Simulation summary

Q: What does r²SCAN+rVV10 give for orthorhombic WNBr3 [Pmc21]?
A: The density is 4.99 g/cm³ and the cohesive energy is 4.07 eV/atom.

Q: What does r²SCAN+U give for monoclinic Li4CoTeO6 [C2] (remark: the magnetic order is undecided)?
A: The net magnetic moment is 0.2 μB per atom.

Q: What does HSE06+D3 give for trigonal TaBS [P-3m1]?
A: The density is 9.39 g/cm³.

Q: What does r²SCAN give for monoclinic Sr7PdZn [C2/m]?
A: The volume is 44 Å³ per atom.

Q: What does r²SCAN give for hexagonal Y3CuAl3Ge2 [P-62m]?
A: The density is 5.23 g/cm³, the energy above competing phases is -23 meV/atom, the cohesive energy is 4.59 eV/atom and the states at Fermi level is 0.38 per eV per atom.

Task: estimate the PBE0 result for orthorhombic RbCdZrF7 [Cmcm].
Answer: net magnetic moment 0.0 μB per atom

Q: What does r²SCAN give for rhombohedral NaB2AsO6 [R-3]?
A: The calculated least direct gap is 4.79 eV.

Q: What does PBE give for trigonal Be2BO2N [P3m1]?
A: The bulk modulus is 257 GPa.